Task: estimate the r²SCAN result for Ba2Au4InGa3 (P-4m2, No. 115).
Answer: CIELAB lightness L* 86, CIELAB a* 1, yellowness (b*) 3 and chroma C* 3

Q: What does r²SCAN give for Zr3RhIr2Zn3 (P-62m)?
A: The density of states at the Fermi level is 0.84 per eV per atom.